Calculated properties

Crystal	Symmetry	Case	Method	Largest magnetic moment on any atom calculated with PBEsol+U+V [Bohr magnetons]
monoclinic CoMg5O6	C2/m	element: Co	PBEsol+U+V (U and V by linear response)	2.61
Ba3Mn2O8	R-3m	element: Mn	PBEsol+U+V (U and V by linear response)	1.49